First-principles data

| compound | case | method | remark | result |
|---|---|---|---|---|
| adsorbate-free Au(111) surface | ordered monolayer of the carboxylic acid C12H24O2 (R-COOH → RCOO* + ½ H2, R = undecyl), packing density 3.92 molecules/nm², 2 per supercell | rev-vdW-DF2 | without the herringbone reconstruction | number of gauche bonds in the tails 0 per cell; mean number of bonds to the surface 2 per molecule; mean bond length from the molecule's O to the surface's Au 2.25 Å |
| adsorbate-free Rh(111) surface | ordered monolayer of the carboxylic acid C5H10O2 (R-COOH → RCOO* + ½ H2, R = butyl), packing density 4.02 molecules/nm², 1 per supercell | rev-vdW-DF2 | - | number of gauche bonds in the tails 0 per cell; mean number of bonds to the surface 2 per molecule; mean bond length from the molecule's O to the surface's Rh 2.09 Å |